{"formula": "O* on Ir(111) with 13.6 pre-adsorbed F* per nm²", "case": "lateral cell area: 1.03 nm²", "xc": "rev-vdW-DF2", "shortest bond from adsorbate O to surface Ir [Å]": 1.94}